Simulation summary

Task: estimate the r2SCAN result for Ca1 P2 Sr1 Zn1 in Cmc2<sub>1</sub>.
Answer: distance to the next valence band 0.03 eV

Q: What does r2SCAN give for Al2 Sc1 Y2 in Immm?
A: The interband ε2 (0.5 eV) is 56, the interband ε2 (0.75 eV) is 39, the interband ε2 (1 eV) is 32, the interband ε2 (1.25 eV) is 29, the interband ε2 (1.5 eV) is 21 and the interband ε2 (2 eV) is 13.

Q: What does r2SCAN give for AcScPd2Ga2 in P-3m1?
A: The states at the Fermi level per eV per atom of its element (Ac 6d) is 0.71, the states at the Fermi level per eV per atom of its element (Ac 5f) is 0.13, the states at the Fermi level per eV per atom of its element (Sc 3d) is 0.82, the states at the Fermi level per eV per atom of its element (Pd 4d) is 0.20, the states at the Fermi level per eV per atom of its element (Ga 4s) is 0.023 and the states at the Fermi level per eV per atom of its element (Ga 4p) is 0.87.

Task: estimate the r²SCAN+rVV10 result for Cs2Na2USe4 in C2/m.
Answer: field gradient Vzz (Cs) -3.51 ×10²¹ V/m², field gradient's asymmetry (Cs) 0.64, quadrupole coupling size (Cs) 0.291 MHz, highest NQR line (Cs) 0.060 MHz, field gradient Vzz (Na) 0.39 ×10²¹ V/m² and field gradient's asymmetry (Na) 0.11